Computed values

Ba4Mg2B3C9O15N9 (R3)
functional: DD-r2SCANH with spin-orbit coupling
difference between the lowest direct and fundamental band gaps (E_dir − E_g) in DD-r2SCANH: 0.02 eV